Task: estimate the TM result for AsCaZn [C2/m, No. 12].
Answer: calculated smallest direct gap 0.757 eV

Q: What does r²SCAN give for AgCdNaSe2(11-20) [P3m1, No. 156] (8.7 Å thin film)?
A: The calculated smallest direct gap is 1.939 eV.

Task: estimate the HSE06 result for AlAs4BGa2(11-20) [R3m, No. 160] (7.7 Å thin film).
Answer: calculated smallest direct gap 1.868 eV

Task: estimate the HISS+SOC result for Sr2Ca2SbBiO [I4mm].
Answer: calculated smallest direct gap 1.266 eV and hole conductivity effective mass (directional harmonic mean) 0.240 m0